CaZnAl4 (F-43m), fixed CaMgAl4 cell by WC → average DOS within approximately ±0.2 eV of the Fermi level 0.477 states/eV per atom
VFe2Cu (I-4m2) by r²SCAN (remark: doubtful) → average DOS within approximately ±0.2 eV of the Fermi level 0.571 states/eV per atom, mean magnitude of the group velocity on the Fermi surface 3.132 10⁵ m/s, spin polarization ratio near the Fermi energy -42.99 %, largest on-site spin moment 2.609 μ_B
HfZrVN2 (R3m) by LDA → average DOS within approximately ±0.2 eV of the Fermi level 0.449 states/eV per atom
In3S2 (R-3m), fixed Sc3S2 cell by r2SCAN+SOC → average DOS within approximately ±0.2 eV of the Fermi level 0.296 states/eV per atom
RuAl4 (P-6m2) by WC → average DOS within approximately ±0.2 eV of the Fermi level 0.458 states/eV per atom
CoPt7 (Fm-3m) by SOGGA (remark: doubtful) → average DOS within approximately ±0.2 eV of the Fermi level 1.424 states/eV per atom, spin polarization ratio near the Fermi energy -33.16 %
ScZr2Zn6 (P6/mmm) by GGA-PBEsol → average DOS within approximately ±0.2 eV of the Fermi level 0.718 states/eV per atom, Hill shear modulus 65.89 GPa, modulus of elasticity (Hill average) 163.8 GPa, C11 217.7 GPa, C12 53.21 GPa, C13 73.31 GPa
NbVW (P3m1) by GGA-PBEsol → average DOS within approximately ±0.2 eV of the Fermi level 1.085 states/eV per atom, mean magnitude of the group velocity on the Fermi surface 3.838 10⁵ m/s, Hill shear modulus 55.03 GPa, modulus of elasticity (Hill average) 152.8 GPa, C11 295.2 GPa, C12 193.3 GPa
Y5SbP4 (Immm) by rev-vdW-DF2 → average DOS within approximately ±0.2 eV of the Fermi level 0.130 states/eV per atom
TiPtZnIn (F-43m) by HSE → average DOS within approximately ±0.2 eV of the Fermi level 0.390 states/eV per atom, mean magnitude of the group velocity on the Fermi surface 4.915 10⁵ m/s, Hill shear modulus 29.12 GPa, modulus of elasticity (Hill average) 81.90 GPa, C11 157.1 GPa, C12 139.5 GPa
Lu3ZrO (Pm-3m) by HSE → average DOS within approximately ±0.2 eV of the Fermi level 1.026 states/eV per atom
Nb3MoCo2 (Fmm2) by optB88-vdW → average DOS within approximately ±0.2 eV of the Fermi level 0.954 states/eV per atom